First-principles data

1. 4H-SiC (No. 186), $\mathrm{C_{i}}$-$\mathrm{P_{Si}}$, 4H polytype, charge +1, spin 1, on the hexagonal site of Si, about Cs symmetry, nucleus: C with 1 C at 1.36 Å, 1 P at 1.70 Å and 1 Si at 1.82 Å, part of the defect, 1.36 Å from the atom with the most spin: HSE06 principal ¹³C hyperfine value (smallest in size) 0.01 MHz, principal ¹³C hyperfine value (middle in size) -7.49 MHz, principal ¹³C hyperfine value (largest in size) 69.5 MHz, core-polarization part of the isotropic ¹³C hyperfine coupling -32.4 MHz